## AlCsTe2 (C2/c, monoclinic)
MGGAC results
electron band mass: 0.70 m0

## I2Se2Zr (C2/m, monoclinic)
r²SCAN+D3(BJ) results
electron band mass: 1.04 m0

## IO2PbSb (Cmcm, orthorhombic)
LDA results
electron band mass: 0.42 m0

## BaHfS4Sr (Cmmm, orthorhombic)
HSE results
remark: doubtful
electron band mass: 0.27 m0